{"compound": "Ca₂Sn(001) surface", "space_group": "Pnma", "system": "d_slab = 14.4 Å", "method": "GGA-PBE", "mean nearest-neighbor separation [Å]": 3.213, "slab thickness between the outermost nuclei [Å]": 13.41, "smallest interatomic separation [Å]": 3.098}